Computed values

Q: What does HISS give for CuGeSb in P213?
A: The calculated energy gap is 0.00 eV.

Task: estimate the HSE result for AgLa2Si in Pmmm, No. 47.
Answer: ΔEf -0.46 eV atom⁻¹

Q: What does GGA-PBEsol give for Ru6ZrSi4 in P-6m2, No. 187 (remark: without LO-TO splitting)?
A: The highest phonon wavenumber at q = 0 (without LO–TO splitting) is 426 cm^-1.

Q: What does r²SCAN give for Ca3AuN in Pm-3m (+2.4% uniaxial strain along [001], other dimensions held)?
A: The calculated energy gap is 0.00 eV.

Task: estimate the GGA-PBEsol result for AlGaIn3N5 in R3m, No. 160.
Answer: elastic stiffness coefficient c33 313.5 GPa, elastic stiffness coefficient c44 54.68 GPa, ν_VRH 0.311, theoretical Vickers hardness (Hv, empirical model) 9.983 GPa, aggregate compressional wave velocity VP 6.215 km/s and vt (polycrystal) 3.256 km/s

Task: estimate the SCAN result for SnPb2MgSe2S2 in P2/m, No. 10.
Answer: mean atomic volume 25.1 Å³/atom

Q: What does GGA-PBEsol give for InAlB2Sb2P2 in Pmm2?
A: The electronic DOS in a window of about ±0.4 eV centered on the Fermi energy is 0.327 states/eV per atom, the arithmetic mean of the Voigt and Reuss shear moduli is 17.99 GPa, the Hill-averaged Young's modulus is 50.19 GPa, the highest Γ-point phonon frequency of the simulation cell is 722.4 cm^-1, the ν_VRH is 0.395 and the aggregate compressional wave velocity VP is 4.571 km/s.

Q: What does MS-B86bl give for Ti2HfN2 in Immm, No. 71?
A: The ΔEf is -1.45 eV atom⁻¹.